DFT results

According to r²SCAN, the neutral O interstitial (Oᵢ) in Pd₅Ag [No. 123] (54-atom host supercell) has a maximum host-atom displacement of 0.228 angstrom.

At the vdW-DF2 level, Ti₁₃Nb₃ [No. 38] shows a density of states within about 0.4 eV of the Fermi energy of 1.466 states/eV per atom.